First-principles data

LAK on r2SCAN geometries predicts that a Zn atom (neighbours O at 1.97, 1.99, 2.00 and 2.25 Å; H at 1.75 Å; nearest metal Zn at 2.89 Å; 1.75 Å from the defect) at interstitial H (charge 0; as H on metal; nearest metals Zn at 1.7 Å, Zn at 1.9 Å, In at 2.7 Å, Ga at 3.1 Å and In at 3.3 Å) in amorphous oxide with a metal composition of In:Ga:Zn = 3:1:2 (remark: a learned potential made the glass; the structure isn't a minimum in HSE06; this form is never the stable one in HSE06) has an atomic s spin population ρ$_{s}$ in the PAW sphere of -0.004 electrons, a p-orbital spin population in the atom's PAW sphere of 0.006 electrons and a l = 2 spin population in the atom's PAW augmentation sphere of 0.056 electrons.
r²SCAN gives an In atom (neighbours O at 2.04, 2.10, 2.11 and 2.18 Å; nearest metal Zn at 2.94 Å; 2.47 Å from the defect) at an O vacancy (charge +1; the missing O was bonded to 3 In and 1 Zn; nearest metals In at 2.1 Å, Zn at 2.2 Å, In at 2.3 Å, In at 2.5 Å and Ga at 3.3 Å) in amorphous oxide with a metal composition of In:Ga:Zn = 2:1:1 (remark: a learned potential made the glass; it may ionize in a larger cell; this form is never the stable one in HSE06) an atomic s spin population ρ$_{s}$ in the PAW sphere of 0.010 electrons, a p-orbital spin population in the atom's PAW sphere of 0.002 electrons and a l = 2 spin population in the atom's PAW augmentation sphere of 0.000 electrons.
r²SCAN predicts that an O atom (neighbours Ga at 1.83 Å (which has 3 O), Ga at 1.85 Å (4 O), Ga at 1.85 Å (4 O); 3.69 Å from the defect) at an O vacancy holding one H (charge 0; as H on metal; the missing O was bonded to 3 Ga; nearest metals Ga at 1.7 Å, Ga at 1.8 Å, Ga at 2.4 Å, Ga at 3.0 Å and Ga at 3.2 Å) in amorphous form of Ga$_{2}$O$_{3}$ (remark: a learned potential made the glass; this form is never the stable one in HSE06) has an atomic s spin population ρ$_{s}$ in the PAW sphere of 0.006 electrons and a p-orbital spin population in the atom's PAW sphere of 0.078 electrons.
LAK on r2SCAN geometries gives an In atom (neighbours O at 2.08, 2.11, 2.12, 2.22 and 2.24 Å; nearest metal In at 3.27 Å; 4.89 Å from the defect) at an O vacancy (charge +1; the missing O was bonded to 3 In and 1 Zn; nearest metals In at 1.7 Å, Zn at 2.4 Å, In at 2.7 Å, In at 2.9 Å and In at 2.9 Å) in amorphous In-Zn oxide (In:Zn = 5:1) (remark: a learned potential made the glass; it may ionize in a larger cell; this form is never the stable one in HSE06) an atomic s spin population ρ$_{s}$ in the PAW sphere of 0.007 electrons, a p-orbital spin population in the atom's PAW sphere of 0.003 electrons and a l = 2 spin population in the atom's PAW augmentation sphere of 0.000 electrons.
r²SCAN predicts that a Zn atom (neighbours O at 1.92, 1.95 and 2.03 Å; nearest metal Zn at 2.98 Å; 1.91 Å from the defect) at an O vacancy (charge +1; the missing O was bonded to 2 Ga and 1 Zn; nearest metals Zn at 1.9 Å, Ga at 1.9 Å, Ga at 2.5 Å, Ga at 3.1 Å and Ga at 3.2 Å) in amorphous Ga-Zn oxide (Ga:Zn = 2:1) (remark: a learned potential made the glass; this form is never the stable one in HSE06) has an atomic s spin population ρ$_{s}$ in the PAW sphere of 0.028 electrons, a p-orbital spin population in the atom's PAW sphere of 0.031 electrons and a l = 2 spin population in the atom's PAW augmentation sphere of 0.010 electrons.
LAK on r2SCAN geometries predicts that an In atom (neighbours O at 2.14, 2.18, 2.27, 2.28, 2.31 and 2.33 Å; nearest metal In at 3.15 Å; 4.12 Å from the defect) at an O vacancy (charge +1; the missing O was bonded to 4 In; nearest metals In at 2.0 Å, In at 2.0 Å, In at 2.3 Å, In at 3.6 Å and In at 3.7 Å) in amorphous oxide with a metal composition of In:Ga:Zn = 5:1:3 (remark: a learned potential made the glass; it may ionize in a larger cell; this form is never the stable one in HSE06) has an atomic s spin population ρ$_{s}$ in the PAW sphere of 0.003 electrons, a p-orbital spin population in the atom's PAW sphere of 0.000 electrons and a l = 2 spin population in the atom's PAW augmentation sphere of 0.001 electrons.
r²SCAN predicts that an O atom (neighbours Ga at 1.86 Å (which has 5 O), Zn at 1.89 Å (3 O), Zn at 1.99 Å (4 O), Zn at 2.40 Å (4 O); 2.38 Å from the defect) at an O vacancy holding two H (charge +1; as two H on metals; the missing O was bonded to 2 Ga and 2 Zn; nearest metals Ga at 2.0 Å, Zn at 2.0 Å, Zn at 2.3 Å, Ga at 2.4 Å and Ga at 3.3 Å) in Ga-Zn-O in the amorphous phase (Ga:Zn at. ratio 5:1) (remark: a learned potential made the glass; this form is never the stable one in HSE06) has an atomic s spin population ρ$_{s}$ in the PAW sphere of 0.005 electrons and a p-orbital spin population in the atom's PAW sphere of 0.167 electrons.
r²SCAN gives a Zn atom (neighbours O at 1.97, 1.98, 2.04 and 2.11 Å; H at 1.69 Å; nearest metal Zn at 2.93 Å; 1.69 Å from the defect) at interstitial H (charge 0; as H on metal; nearest metals Zn at 1.7 Å, In at 2.2 Å, Zn at 2.5 Å, Ga at 2.8 Å and In at 3.1 Å) in amorphous InGaZnO4 of low density (5.24 g/cm³) (remark: a learned potential made the glass; the structure isn't a minimum in HSE06; this form is never the stable one in HSE06) an atomic s spin population ρ$_{s}$ in the PAW sphere of -0.013 electrons, a p-orbital spin population in the atom's PAW sphere of -0.004 electrons and a l = 2 spin population in the atom's PAW augmentation sphere of 0.096 electrons.
r²SCAN predicts that a Zn atom (neighbours O at 1.96, 1.96, 2.02 and 2.06 Å; nearest metal Zn at 2.79 Å; 4.03 Å from the defect) at an O vacancy (charge +1; the missing O was bonded to 2 Ga and 1 Zn; nearest metals Zn at 1.8 Å, Ga at 1.9 Å, Ga at 2.3 Å, Zn at 2.8 Å and Ga at 3.4 Å) in Ga-Zn-O in the amorphous phase (Ga:Zn at. ratio 1:2) (remark: a learned potential made the glass; it may ionize in a larger cell; this form is never the stable one in HSE06) has an atomic s spin population ρ$_{s}$ in the PAW sphere of 0.005 electrons, a p-orbital spin population in the atom's PAW sphere of 0.002 electrons and a l = 2 spin population in the atom's PAW augmentation sphere of 0.003 electrons.
HSE06 on r2SCAN geometries predicts that a Ga atom (neighbours O at 1.84, 1.84 and 1.89 Å; H at 1.97 Å; nearest metal Ga at 2.85 Å; 1.79 Å from the defect) at an O vacancy holding one H (charge 0; as H on metal; the missing O was bonded to 3 Ga; nearest metals Ga at 1.8 Å, Ga at 1.8 Å, Ga at 2.0 Å, Ga at 3.5 Å and Zn at 3.5 Å) in amorphous oxide with a metal composition of In:Ga:Zn = 1:3:2 (remark: a learned potential made the glass; it may ionize in a larger cell; this form is never the stable one in HSE06) has an atomic s spin population ρ$_{s}$ in the PAW sphere of 0.035 electrons, a p-orbital spin population in the atom's PAW sphere of 0.037 electrons and a l = 2 spin population in the atom's PAW augmentation sphere of 0.015 electrons.
LAK on r2SCAN geometries gives a Ga atom (neighbours O at 1.85, 1.85 and 1.85 Å; nearest metal Zn at 3.01 Å; 2.0 Å from the defect) with the most spin in its sphere at an O vacancy (charge +1; the missing O was bonded to 3 Ga; nearest metals Ga at 1.8 Å, Ga at 2.0 Å, Ga at 2.1 Å, Zn at 3.3 Å and Zn at 3.6 Å) in Ga-Zn-O in the amorphous phase (Ga:Zn at. ratio 1:1) (remark: a learned potential made the glass; this form is never the stable one in HSE06) an atomic s spin population ρ$_{s}$ in the PAW sphere of 0.110 electrons, a p-orbital spin population in the atom's PAW sphere of 0.111 electrons and a l = 2 spin population in the atom's PAW augmentation sphere of 0.004 electrons.
LAK on r2SCAN geometries gives an In atom (neighbours O at 2.06, 2.13, 2.14, 2.19, 2.26 and 2.53 Å; nearest metal Ga at 3.07 Å; 4.97 Å from the defect) at an O vacancy holding one H (charge 0; as H on metal; the missing O was bonded to 2 In and 2 Ga; nearest metals In at 1.7 Å, Zn at 1.8 Å, Ga at 2.2 Å, Ga at 3.2 Å and Ga at 3.6 Å) in amorphous oxide with a metal composition of In:Ga:Zn = 2:3:1 (remark: a learned potential made the glass; it may ionize in a larger cell; this form is never the stable one in HSE06) an atomic s spin population ρ$_{s}$ in the PAW sphere of 0.003 electrons, a p-orbital spin population in the atom's PAW sphere of 0.001 electrons and a l = 2 spin population in the atom's PAW augmentation sphere of 0.000 electrons.
HSE06 on r2SCAN geometries gives an In atom (neighbours O at 2.04, 2.06, 2.12, 2.19 and 2.32 Å; nearest metal In at 3.26 Å; 6.12 Å from the defect) at an O vacancy holding one H (charge 0; as H on metal; the missing O was bonded to 2 In and 2 Ga; nearest metals Ga at 2.0 Å, In at 2.3 Å, Ga at 2.4 Å, In at 2.4 Å and Ga at 3.4 Å) in amorphous In-Ga oxide (In:Ga = 3:1) (remark: a learned potential made the glass; it may ionize in a larger cell; this form is never the stable one in HSE06) an atomic s spin population ρ$_{s}$ in the PAW sphere of 0.004 electrons, a p-orbital spin population in the atom's PAW sphere of 0.002 electrons and a l = 2 spin population in the atom's PAW augmentation sphere of 0.001 electrons.
HSE06 on r2SCAN geometries gives an In atom (neighbours O at 2.09, 2.11, 2.30 and 2.37 Å; nearest metal Zn at 3.02 Å; 1.94 Å from the defect) with the most spin in its sphere at an O vacancy holding one H (charge 0; as H on metal; the missing O was bonded to 2 In and 2 Zn; nearest metals In at 1.9 Å, Zn at 2.0 Å, Zn at 2.2 Å, In at 2.7 Å and Zn at 3.5 Å) in amorphous oxide with a metal composition of In:Ga:Zn = 1:1:2 (remark: a learned potential made the glass; this form is never the stable one in HSE06) an atomic s spin population ρ$_{s}$ in the PAW sphere of 0.212 electrons, a p-orbital spin population in the atom's PAW sphere of 0.110 electrons and a l = 2 spin population in the atom's PAW augmentation sphere of 0.001 electrons.
LAK on r2SCAN geometries predicts that an In atom (neighbours O at 2.09, 2.15, 2.18 and 2.20 Å; nearest metal Ga at 3.23 Å; 1.9 Å from the defect) with the most spin in its sphere at an O vacancy (charge +1; the missing O was bonded to 1 In and 2 Ga; nearest metals In at 1.9 Å, Ga at 1.9 Å, Ga at 2.3 Å, Ga at 3.1 Å and Ga at 3.7 Å) in In-Ga-O in the amorphous phase (In:Ga at. ratio 1:2) (remark: a learned potential made the glass; this form is never the stable one in HSE06) has an atomic s spin population ρ$_{s}$ in the PAW sphere of 0.073 electrons, a p-orbital spin population in the atom's PAW sphere of 0.057 electrons and a l = 2 spin population in the atom's PAW augmentation sphere of 0.013 electrons.
HSE06 on r2SCAN geometries predicts that an O atom (neighbours Ga at 1.87 Å (which has 3 O), Zn at 2.14 Å (5 O), In at 2.21 Å (5 O), In at 2.32 Å (5 O); 2.86 Å from the defect) at an O vacancy (charge +1; the missing O was bonded to 2 Ga and 1 Zn; nearest metals Ga at 1.8 Å, Ga at 1.9 Å, Zn at 2.2 Å, Zn at 3.6 Å and Zn at 3.7 Å) in amorphous oxide with a metal composition of In:Ga:Zn = 1:4:1 (remark: a learned potential made the glass; this form is never the stable one in HSE06) has an atomic s spin population ρ$_{s}$ in the PAW sphere of 0.004 electrons and a p-orbital spin population in the atom's PAW sphere of 0.052 electrons.
HSE06 on r2SCAN geometries gives an O atom (neighbours Zn at 2.16 Å (which has 5 O), In at 2.18 Å (5 O), In at 2.20 Å (5 O), In at 2.26 Å (5 O); 2.82 Å from the defect) at an O vacancy (charge +1; the missing O was bonded to 4 In; nearest metals In at 2.2 Å, In at 2.3 Å, In at 2.4 Å, In at 2.5 Å and In at 3.2 Å) in amorphous oxide with a metal composition of In:Ga:Zn = 4:2:3 (remark: a learned potential made the glass; it may ionize in a larger cell; this form is never the stable one in HSE06) an atomic s spin population ρ$_{s}$ in the PAW sphere of 0.010 electrons and a p-orbital spin population in the atom's PAW sphere of 0.029 electrons.
r²SCAN gives an O atom (neighbours Ga at 1.81 Å (which has 3 O), Ga at 2.07 Å (5 O), In at 2.16 Å (5 O), Zn at 2.34 Å (5 O); 3.1 Å from the defect) at an O vacancy (charge +1; the missing O was bonded to 2 Ga and 1 Zn; nearest metals Ga at 1.6 Å, Ga at 1.8 Å, Zn at 2.5 Å, Ga at 3.4 Å and Zn at 3.5 Å) in amorphous oxide with a metal composition of In:Ga:Zn = 1:3:6 (remark: a learned potential made the glass; this form is never the stable one in HSE06) an atomic s spin population ρ$_{s}$ in the PAW sphere of 0.002 electrons and a p-orbital spin population in the atom's PAW sphere of 0.068 electrons.
r²SCAN predicts that an In atom (neighbours O at 2.09, 2.09, 2.11, 2.24, 2.30 and 2.51 Å; nearest metal Zn at 3.23 Å; 2.45 Å from the defect) at interstitial H (charge 0; as H on metal; nearest metals Zn at 1.7 Å, In at 2.5 Å, In at 2.7 Å, Zn at 2.9 Å and In at 3.1 Å) in amorphous oxide with a metal composition of In:Ga:Zn = 4:1:1 (remark: a learned potential made the glass; the structure isn't a minimum in HSE06; this form is never the stable one in HSE06) has an atomic s spin population ρ$_{s}$ in the PAW sphere of -0.004 electrons, a p-orbital spin population in the atom's PAW sphere of -0.003 electrons and a l = 2 spin population in the atom's PAW augmentation sphere of 0.001 electrons.
r²SCAN predicts that an H atom (neighbours In at 1.87 Å (which has 5 O), In at 2.14 Å (4 O); nearest O at 2.56 and 2.77 Å) at an O vacancy holding one H (charge 0; as H on metal; the missing O was bonded to 3 In; nearest metals In at 2.1 Å, In at 2.1 Å, In at 3.1 Å, In at 3.7 Å and Ga at 3.7 Å) in amorphous oxide with a metal composition of In:Ga:Zn = 10:1:1 (remark: a learned potential made the glass; it may ionize in a larger cell; this form is never the stable one in HSE06) has an atomic s spin population ρ$_{s}$ in the PAW sphere of 0.004 electrons.
r²SCAN predicts that an In atom (neighbours O at 2.04, 2.09, 2.10, 2.14 and 2.56 Å; nearest metal In at 3.30 Å; 5.32 Å from the defect) at an O vacancy (charge +1; the missing O was bonded to 2 In and 2 Zn; nearest metals In at 1.9 Å, Zn at 2.1 Å, In at 2.4 Å, Zn at 2.5 Å and Zn at 3.5 Å) in amorphous oxide with a metal composition of In:Ga:Zn = 2:1:3 (remark: a learned potential made the glass; this form is never the stable one in HSE06) has an atomic s spin population ρ$_{s}$ in the PAW sphere of 0.001 electrons, a p-orbital spin population in the atom's PAW sphere of 0.002 electrons and a l = 2 spin population in the atom's PAW augmentation sphere of 0.002 electrons.
HSE06 on r2SCAN geometries gives an In atom (neighbours O at 2.04, 2.11, 2.13, 2.14 and 2.44 Å; nearest metal Zn at 3.06 Å; 2.52 Å from the defect) at an O vacancy (charge +1; the missing O was bonded to 2 In and 2 Zn; nearest metals In at 2.0 Å, Zn at 2.4 Å, In at 2.5 Å, Zn at 2.7 Å and Zn at 2.8 Å) in In-Zn-O in the amorphous phase (In:Zn at. ratio 1:3) (remark: a learned potential made the glass; it may ionize in a larger cell; this form is never the stable one in HSE06) an atomic s spin population ρ$_{s}$ in the PAW sphere of 0.007 electrons, a p-orbital spin population in the atom's PAW sphere of 0.003 electrons and a l = 2 spin population in the atom's PAW augmentation sphere of 0.002 electrons.
HSE06 on r2SCAN geometries gives an O atom (neighbours Ga at 1.83 Å (which has 3 O), Ga at 1.91 Å (4 O), Zn at 2.09 Å (5 O); 2.64 Å from the defect) at an O vacancy (charge +1; the missing O was bonded to 1 Ga and 2 Zn; nearest metals Ga at 1.8 Å, Zn at 1.8 Å, Zn at 1.8 Å, Zn at 3.1 Å and Zn at 3.4 Å) in amorphous Ga-Zn oxide (Ga:Zn = 1:5) (remark: a learned potential made the glass; this form is never the stable one in HSE06) an atomic s spin population ρ$_{s}$ in the PAW sphere of 0.007 electrons and a p-orbital spin population in the atom's PAW sphere of 0.061 electrons.
r²SCAN gives an In atom (neighbours O at 2.05, 2.09, 2.21, 2.23 and 2.35 Å; nearest metal Ga at 2.97 Å; 5.24 Å from the defect) at an O vacancy holding one H (charge 0; as H on metal; the missing O was bonded to 1 In, 2 Ga and 1 Zn; nearest metals Ga at 1.7 Å, In at 1.8 Å, Ga at 2.1 Å, Zn at 2.6 Å and Zn at 3.6 Å) in amorphous oxide with a metal composition of In:Ga:Zn = 1:2:1 (remark: a learned potential made the glass; this form is never the stable one in HSE06) an atomic s spin population ρ$_{s}$ in the PAW sphere of 0.005 electrons, a p-orbital spin population in the atom's PAW sphere of 0.003 electrons and a l = 2 spin population in the atom's PAW augmentation sphere of 0.000 electrons.